formula	symmetry	functional	remark	bulk over shear modulus	longitudinal sound speed [km/s]	transverse sound speed [km/s]	mean sound speed [km/s]	Debye temperature [K]	minimum lattice thermal conductivity [W/(m K)]
Sr3Pt2Zn3	#63	r2SCAN	metallic, and in good metals electrons carry most of the heat	2.50	3.19	1.63	1.83	187	0.42